At the LDA level, HfAuCuIn (F4̄3m, No. 216) shows a density of states within about 0.2 eV of the Fermi level of 0.329 states/eV per atom. At the v2-sregTM level, HfVAl2N2 (Amm2) shows a density of states within about 0.2 eV of the Fermi level of 0.564 states/eV per atom. According to MS2, Ta₃MoC₄ (Pm3̄m, No. 221) has a density of states within about 0.2 eV of the Fermi level of 0.388 states/eV per atom. According to HISS, Ti₃PO₂ (P3̄m1, No. 164) has a density of states within about 0.2 eV of the Fermi level of 0.572 states/eV per atom. At the LDA level, ThFe₂Si₂ (I4/mmm, No. 139) (-2.4% uniaxial strain along [100]) shows a density of states within about 0.2 eV of the Fermi level of 0.631 states/eV per atom. According to HSE06, RuNi₅ (Amm2, No. 38) (+3.6% biaxial strain in the (010) plane, other dimensions held) (remark: doubtful: the cells may be in different spin or electronic states, so their differences needn't come from the stated change) has a density of states within about 0.2 eV of the Fermi level of 0.415 states/eV per atom, a spin polarisation near the Fermi level of -40.14 % and a largest spin moment on one atom of 1.651 μB. At the r2SCAN level, anti-rutile Ti₂N (-4.5% uniaxial strain along [001], other dimensions held) shows a density of states within about 0.2 eV of the Fermi level of 0.432 states/eV per atom, an energy relative to the unstrained cell of 39.97 meV/atom and a uniaxial stress, positive in tension of -24.27 GPa. At the HSE06 level, BaYSb (I4/mmm, No. 139) (on the lattice of BaYBi) shows a density of states within about 0.2 eV of the Fermi level of 0.858 states/eV per atom. At the SCAN level, PtAgCuAl (Pmmm) shows a density of states within about 0.2 eV of the Fermi level of 0.334 states/eV per atom and a mean Fermi velocity of 7.810 10⁵ m/s. At the PBEsol level, B2 MnPd (Pm-3m) (+2.4% biaxial strain in the (001) plane) (remark: not the ground state) shows a density of states within about 0.2 eV of the Fermi level of 0.475 states/eV per atom, a mean Fermi velocity of 5.694 10⁵ m/s, a spin polarisation near the Fermi level of -44.65 %, a largest spin moment on one atom of 3.893 μB, a magnetocrystalline anisotropy (positive for an easy axis) of 0.046 meV/atom and a magnetocrystalline anisotropy per volume (positive for an easy axis) of 0.503 MJ/m³. Measurements on unstrained MnPd (P4/mmm) find an ordered moment of 4.4 μB (for Mn, neutron diffraction). According to AM05, Ni₃Fe (Pmmn, No. 59) (-3% biaxial strain in the (001) plane) (remark: doubtful: the average over energy may be far from the value at the Fermi level itself, and can even change the other way) has a density of states within about 0.2 eV of the Fermi level of 0.792 states/eV per atom. At the rev-vdW-DF2 level, HfNbSnS6 (Cm) shows a density of states within about 0.2 eV of the Fermi level of 0.290 states/eV per atom. According to WC, WRu₄Al₃ (I4/mmm, No. 139) has a density of states within about 0.2 eV of the Fermi level of 0.342 states/eV per atom. According to r2SCAN+rVV10, Ti₆NiPt (Pm3̄, No. 200) has a density of states within about 0.2 eV of the Fermi level of 1.151 states/eV per atom. According to HSE06, AgCu₂Bi₄ (R3̄m, No. 166) has a density of states within about 0.2 eV of the Fermi level of 0.390 states/eV per atom. At the r2SCAN level, Cs2NaZnF6 (Fm-3m) (+1% biaxial strain in the (111) plane, other dimensions held) (remark: doubtful: the average over energy may be far from the value at the Fermi level itself, and can even change the other way) shows a density of states within about 0.2 eV of the Fermi level of 0.916 states/eV per atom.